Simulation summary

Crystal; System; Functional; Remark; Ionization potential [eV]
WSeS; sheet; GGA-PBE; doubtful; 5.06
GaTe; sheet, -1% biaxial strain in its plane; GGA-PBEsol; -; 4.93